Simulation summary

NaTl₂AlF₆ in Fm-3m, cubic, (110) surface plane, 11.7 Å thick
functional: HSEsol+SOC
electron affinity χ: 2.56 eV